DFT results

* rhombohedral AlInO₃ (R3c): revPBE hole eff. mass (directional harmonic avg.) 2.684 m_0
* Pb3SnZr2O9 (Cmmm), at 12 GPa: DFT (PBEsol) hole eff. mass (directional harmonic avg.) 0.551 m_0
* Ca3AsSb (Pmm2), +2% biaxial strain in the (001) plane: vdW-DF-cx (remark: doubtful) hole eff. mass (directional harmonic avg.) 0.710 m_0
* orthorhombic Mg₃CaH₈ (Immm), P = 3 GPa: DFT (PBEsol) hole eff. mass (directional harmonic avg.) 0.777 m_0
* trigonal ordered Mg₀.₂₅Zn₀.₇₅O (P3m1), (0001) plane strained biaxially by +0.8%: WC hole eff. mass (directional harmonic avg.) 0.616 m_0
* cubic TaPb₂BiO₆ (Fm3̄m): RPBE hole eff. mass (directional harmonic avg.) 0.351 m_0
* GaAlP2 (R3m), +2.4% shear strain between [0001] and [1-100]: GLLB-SC hole eff. mass (directional harmonic avg.) 0.335 m_0
* rhombohedral TiHfPb₂O₆ (R3m): rSCAN hole eff. mass (directional harmonic avg.) 0.616 m_0
* monoclinic GeSi₂N₄ (P2₁/m), +2% (001) biaxial strain, out-of-plane dimension fixed: GFN1-xTB (tight binding) hole eff. mass (directional harmonic avg.) 2.108 m_0, strain energy per atom 11.20 meV per atom, mean in-plane stress σ∥ (positive = tensile) 7.278 GPa
* trigonal ordered MoS₁.₅Se₀.₅ (P3m1): DFT (LDA) hole eff. mass (directional harmonic avg.) 0.794 m_0
* InTe, ultrathin sheet, in the InSe lattice: DFT (PBE) hole eff. mass (directional harmonic avg.) 0.206 m_0
* rhombohedral PbCdSeTe (R3m): DFT (r2SCAN) hole eff. mass (directional harmonic avg.) 0.435 m_0
* elpasolite YNaCs₂Cl₆: DFT (r2SCAN) (remark: doubtful) hole eff. mass (directional harmonic avg.) 1.808 m_0
* cubic ordered Al₀.₇₅In₀.₂₅N (Pm3̄m), P = 3 GPa: DFT (LDA) (remark: doubtful) hole eff. mass (directional harmonic avg.) 0.405 m_0
* Sn4S7Se (Pm): r2SCAN+rVV10 hole eff. mass (directional harmonic avg.) 0.728 m_0
* A-La₂O₃, +1% axial strain in the [11̄00] direction: r2SCAN+D3(BJ)-ATM (remark: doubtful) hole eff. mass (directional harmonic avg.) 1.549 m_0
* HfZr3O8 (P-4m2), +3.6% uniaxial strain along [001], other dimensions held: DFT (PBEsol) hole eff. mass (directional harmonic avg.) 1.323 m_0
* monoclinic HgCs₂Cl₄ (P2₁), +1.6% (010) biaxial strain, out-of-plane dimension fixed: PBEsol+D3(BJ) (remark: doubtful: it relaxed to a cell whose proportions differ from the given one's by over 8%) hole eff. mass (directional harmonic avg.) 1.001 m_0, strain energy per atom 1.934 meV per atom, mean in-plane stress σ∥ (positive = tensile) 0.579 GPa
* orthorhombic ordered Mo₀.₇₅W₀.₂₅S₂ (Imm2), +1.5% axial strain in the [100] direction: GFN1-xTB (tight binding) (remark: doubtful: it relaxed to a cell whose proportions differ from the given one's by over 8%) hole eff. mass (directional harmonic avg.) 0.914 m_0, strain energy per atom 1.804 meV per atom, stress along the uniaxial loading direction (positive for tension) 2.153 GPa
* tetragonal SnZrPb₂O₆ (P4mm), in the Pb₂ZrTiO₆ lattice: DFT (PBE) hole eff. mass (directional harmonic avg.) 0.597 m_0
* tetragonal Sn₂PbBaO₆ (P4/mmm): DFT (r2SCAN) (remark: doubtful) hole eff. mass (directional harmonic avg.) 1.429 m_0
* rhombohedral ordered Al₀.₂₅Ga₀.₇₅P (R3m): DFT (PBEsol) hole eff. mass (directional harmonic avg.) 0.234 m_0
* tetragonal PbZrSr₂O₆ (P4/mmm): DFT (PBEsol) (remark: doubtful) hole eff. mass (directional harmonic avg.) 1.341 m_0
* rhombohedral HfSiO₄ (R3̄m): TPSS hole eff. mass (directional harmonic avg.) 0.934 m_0
* In₃SbSe₆, ultrathin sheet, in the Bi₃SbSe₆ lattice: DFT (LDA) hole eff. mass (directional harmonic avg.) 0.541 m_0
* rhombohedral GeC (R3̄m), P = 6 GPa: GLLB-SC hole eff. mass (directional harmonic avg.) 0.822 m_0
* rock-salt PbSe: DFT (PBE) hole eff. mass (directional harmonic avg.) 0.133 m_0; vs experiment: hole mass = 0.34 m_e (300 K)
* YLuAl2O6 (P-3m1), +1.6% biaxial strain in the (10-10) plane: DFT (PBE) hole eff. mass (directional harmonic avg.) 1.269 m_0, strain energy per atom 5.118 meV per atom, mean in-plane stress σ∥ (positive = tensile) 4.320 GPa
* ScPb2TaO6 (P4/mmm): LAK (remark: doubtful) hole eff. mass (directional harmonic avg.) 0.543 m_0
* tetragonal AlLaO₃ (I4/mcm), +3% shear, axes [110] and [001]: PW91 (remark: doubtful) hole eff. mass (directional harmonic avg.) 1.039 m_0
* HfTiSiGeO8 (I-4m2), on the lattice of HfZrSiGeO8: mBJ hole eff. mass (directional harmonic avg.) 3.229 m_0
* monoclinic PbNa₂O₂ (C2/c): PBE+rVV10L (remark: doubtful) hole eff. mass (directional harmonic avg.) 7.888 m_0